* amorphous InZnO_x (In/Zn = 1/5), Zn atom (bonded to 4 O; 3.10 Å from the defect) at an O vacancy with one H 2.6 Å away (charge +1; as H on metal; the missing O was bonded to 1 In and 3 Zn; the metals nearest to the vacant site are Zn at 2.4 Å, Zn at 2.6 Å, Zn at 2.7 Å, In at 2.9 Å and Zn at 3.1 Å): LAK on r2SCAN geometries (remark: such values missed their lab check; a learned potential made the glass; includes a lasting rearrangement of the glass; the sign means little, as η is near 1) quadrupole coupling C_Q of ⁶⁷Zn 28.2 MHz
* chlorinated rutile TiO2(110), with 2.6 terminal Cl and 2.6 bridging Cl per nm², surface Ti atom (bonded to 5 O, and to O of the adsorbate; 2.6 Å below the adsorbate-free surface's top heavy atom) beside intact adsorbed MeOH, adsorbed at an areal density of 0.87/nm²: HSE06 ΔSCF on r2SCAN+rVV10 geometries (remark: its lab check passed, but had no case like this; its calibration, in a metal, may not carry over; less sure, as electrons probably drifted into a level that the hole pulls down; less sure for a transition metal in a compound) core-level Ti 2p3/2 binding energy (from the vacuum level of the adsorbate-free surface, calibrated to one measured line) 464.84 eV
* HfZrO4 (space group P-1), interstitial Pt, an ordered alloy, with the pure elements as reservoirs: r2SCAN with HSE06 band edges (remark: a lower state may be missing; not checked against measurements) formation energy with Fermi level in mid gap 3.93 eV, most stable charge with Fermi level in mid gap 2 e
* Si(111) whose top-layer Si atoms each carry one H, etch step Cl2(g) → Cl (on a further Si) + Cl (on a further Si), with the surface's Si-Si and Si-Si parted, and Si-H formed (the first reaction of Cl2 near the Ge-Si back bond of (*Si)GeCl3), in-plane supercell area: 1.15 nm2: HSE06-D3(BJ)//r2SCAN+rVV10 (remark: not checked against measurements) adsorption energy before reaction (negative if bound) -0.28 eV, reaction energy (from the separated reactants to the product) -0.79 eV
* (110) NiF₂ surface, reaction Ni(C2H5)* + F* + C2H6(g) → Ni(C2H5)2* + HF(g) at a top Ni atom (originally bonded to 5 F), in-plane supercell area: 1.20 nm2: RPBE//r2SCAN+rVV10 (remark: not checked against measurements; electrons also move or pair) reaction energy of the ligand's uptake 2.37 eV
* amorphous GaZnO_x (Ga/Zn = 2/1), Ga atom (neighbours O at 1.78, 1.85 and 1.86 Å; H at 1.57 Å; nearest metal Zn at 2.83 Å; 1.57 Å from the defect) at an O vacancy holding two H (charge 0; as two H on metals; the missing O was bonded to 2 Ga and 1 Zn; nearest metals Ga at 1.7 Å, Zn at 1.8 Å, Ga at 2.1 Å, Ga at 3.0 Å and Ga at 3.3 Å): HSE06 ΔSCF on r2SCAN geometries (remark: not checked against measurements; a learned potential made the glass) core-level Ga 2p binding-energy shift (relative to its element's mean in the defect-free film) -0.76 eV
* wurtzite GaN (space group P63mc), As on N's site next to Zn on Ga's site, charge 0, spin 1/2, about Cs symmetry, nucleus: Ga with 4 N at 1.93 to 1.95 Å, 5.0 Å from the atom with the most spin, mean of 2 alike: DD-PBE0 on HSE06 geometries quadrupole coupling eQVzz/h of ⁶⁹Ga -5.30 MHz, net spin on the atom (in its Voronoi cell) 0.003 electrons
* Ir-doped Pt(111) (one substitutional dopant, site 2.3 Å below the surface): rev-vdW-DF2 (remark: this method missed its lab check on pure metals) substitution energy (Ir taken from solid Ir, Pt returned to solid Pt) 0.24 eV, segregation energy (from the like site 4.6 Å deep, negative if this site is favored) 0.04 eV
* HfB2 (space group P6/mmm), Ir on Hf's site, rich limits set by the pure elements or spontaneous vacancies, ignoring other compounds: PBEsol on r2SCAN geometries (remark: not checked against measurements; may not be converged with the cell's size) solution energy (Hf-rich, Ir from bulk Ir) 5.63 eV, solution energy (B-rich, Ir from bulk Ir) 2.39 eV
* Al(CH₃)I* → Al(CH₃)* + I* on D0₂₃-ZrAl₃(110), Al-terminated: harmonic transition-state theory on RPBE//rev-vdW-DF2 (remark: no saddle was found on the path) log10 of the backward rate constant in s⁻¹ (300 °C, per site at unit coverages) 10.3
* gaseous Ru(CO)3(PMe3), name: tricarbonyl(trimethylphosphine)ruthenium: binary-encounter-Bethe (BEB) theory on G0W0 levels//ωB97X-D3(BJ) (remark: not checked against measurements) electron-impact ionization rate coefficient (Maxwellian electrons, kT = 2 eV) 1.5e-15 m³/s, electron-impact ionization rate coefficient (Maxwellian electrons, kT = 3 eV) 8.7e-15 m³/s, electron-impact ionization rate coefficient (Maxwellian electrons, kT = 5 eV) 4.5e-14 m³/s, electron-impact ionization rate coefficient (Maxwellian electrons, kT = 10 eV) 2.1e-13 m³/s
* Mg atom dissolved interstitially in amorphous NbN, optimized from starting points in the largest free-volume pockets, avg. over sites: RPBE on r2SCAN geometries (remark: the same calculation in r2SCAN missed its lab check; a learned potential made the glass; the glass settled further at some sites; single hops understate the barrier to diffusion) barrier of the easiest single hop 1.37 eV
* monoclinic IGZO (space group P2/m, No. 10), osmium-on-gallium substitution, Ga and Zn ordered in rows, charge 0, spin 3/2, about Cs symmetry, nucleus: In with 6 O at 2.14 to 2.24 Å, 3.63 Å from the atom with the most spin, mean of 2 alike: DFT-HSE06 (remark: rough, as it's sensitive to the k-mesh; the isotropic part lacks core polarization) principal ¹¹⁵In hyperfine value (smallest in size) 14.3 MHz, principal ¹¹⁵In hyperfine value (middle in size) 14.4 MHz, principal ¹¹⁵In hyperfine value (largest in size) 17.2 MHz
* amorphous Ga-Zn oxide (Ga:Zn = 1:1), O atom (bonded to 2 Ga and 2 Zn; 3.50 Å from the defect) at interstitial H (charge -1; as a hydroxyl; nearest metals Zn at 2.3 Å, Zn at 2.5 Å, Zn at 2.6 Å, Zn at 2.6 Å and Ga at 2.8 Å): DFT-r2SCAN (remark: not checked against measurements; a learned potential made the glass; metals trap two of the electrons; without the cell's charged background, about 0.2 eV higher per unit of positive charge; with the core hole its sign may differ) initial-state O 1s binding-energy shift (relative to its element's mean in the defect-free film) -0.57 eV, initial-state O 1s binding-energy shift (relative to the same atom without the defect) 0.17 eV
* B1 magnesium oxide, silver-on-magnesium substitution, charge 0, spin 1/2, about D4h symmetry, nucleus: O with 5 Mg at 2.09 to 2.13 Å and 1 Ag at 2.14 Å, 2.14 Å from the atom with the most spin, mean of 2 alike: PBEsol on HSE06 geometries isotropic ¹⁷O hyperfine coupling a -46.9 MHz, axial ¹⁷O hyperfine coupling b (A∥ = a + 2b) -25.5 MHz, quadrupole coupling eQVzz/h of ¹⁷O -3.98 MHz, net spin on the atom (in its Voronoi cell) 0.158 electrons
* gaseous SiMe3(acac), name: (acetylacetonato)trimethylsilane: binary-encounter-Bethe (BEB) theory on G0W0 levels//ωB97X-D3(BJ) (remark: not checked against measurements) electron energy at the peak of the ionization cross section 76 eV
* YAG (YAG), vanadium-on-aluminum substitution, at the 16a Wyckoff position, CN = 6 (O), d_avg = 1.92 Å, Δμi = 0 for all exchanged species, referenced to the pure elements: rev-vdW-DF2 with HSE06 band edges (remark: not checked against measurements) formation energy with Fermi level in mid gap 2.01 eV, most stable charge with Fermi level in mid gap 1 e
* gaseous TiCl3(OEt), name: trichloro(ethoxo)titanium: binary-encounter-Bethe (BEB) theory on Hartree-Fock orbitals with an ωB97M-V threshold (remark: not checked against measurements) total electron-impact ionization cross section at 12 eV 0.172 Å², total electron-impact ionization cross section at 15 eV 1.62 Å²
* reaction AlCpI2* → AlCpI* + I* on Al/Co-terminated CoAl(110): harmonic transition-state theory on rev-vdW-DF2 (remark: this method missed its lab check on barriers; an adsorbate's ring lies on the surface, and has nearly left its metal; close to its periodic image, so may depend on the cell's size) log10 of the backward rate constant in s⁻¹ (300 °C, per site at unit coverages) 8.5
* gas-phase dissociative electron attachment e⁻ + S(OiPr)2 → S(OiPr)⁻ + OiPr: ωB97M-V//ωB97X-D3(BJ) (remark: not checked against measurements) thermochemical threshold energy at 0 K 1.14 eV
* bare amorphous HfO2, recoil ejection of O from the surface, kick along the outward normal to the O atom, which has 4 O-Hf bonds to the surface and lies 2.20 Å below the highest atom, 1.19 nm² cell at 0 K, one trajectory after a recoil of 11.48 eV: r2SCAN molecular dynamics (remark: a learned potential made the glass) force pulling the O back (at 4.64 fs) 2.57 eV/Å, force pulling the O back (at 9.56 fs) 4.19 eV/Å, force pulling the O back (at 14.14 fs) 5.06 eV/Å, force pulling the O back (at 20.7 fs) 3.90 eV/Å, force pulling the O back (at 28.84 fs) 2.00 eV/Å, force pulling the O back (at 36.77 fs) 1.62 eV/Å
* boundary diffusion of Al along the Σ13 (510)[001] symmetric tilt GB in body-centered cubic Mo: DFT-r2SCAN (remark: this method missed its lab check) migration barrier of the pair of substitutional Al and a vacancy on Mo sites (along [1-50]) 3.25 eV, migration barrier of the Al interstitial or interstitialcy (along [001]) 1.90 eV
* amorphous InGaO_x (In/Ga = 1/5), O atom (bonded to 1 In and 3 Ga; 2.31 Å from the defect) at an O vacancy (charge +2; the missing O was bonded to 1 In and 2 Ga; nearest metals Ga at 2.1 Å, Ga at 2.3 Å, In at 2.4 Å, Ga at 3.1 Å and Ga at 3.2 Å): DFT-r2SCAN (remark: not checked against measurements; a learned potential made the glass; includes a lasting rearrangement of the glass; without the cell's charged background, about 0.2 eV higher per unit of positive charge; with the core hole its sign may differ) initial-state O 1s binding-energy shift (relative to its element's mean in the defect-free film) 0.55 eV, initial-state O 1s binding-energy shift (relative to the same atom without the defect) 0.21 eV
* amorphous InZnO_x (In/Zn = 5/1), Zn atom (bonded to 4 O; 3.63 Å from the defect) at interstitial H (charge -1; as H on metal; nearest metals In at 1.8 Å, In at 1.9 Å, In at 3.0 Å, In at 3.5 Å and Zn at 3.6 Å): HSE06 on r2SCAN geometries (remark: such values missed their lab check; a learned potential made the glass; usually not the lowest form at this charge; the sign means little, as η is near 1) quadrupole coupling C_Q of ⁶⁷Zn 14.9 MHz